When AgAu$_{5}$HgPd$_{2}$ (space group Cm) is calculated with DFT-LDA (remark: doubtful: it includes the strain energy of another functional's geometry), the mixing energy relative to Pd$_{2}$Au$_{5}$Ag$_{2}$ and Pd$_{2}$Au$_{5}$Hg$_{2}$ in the C2/m structure is -2.321 meV per atom.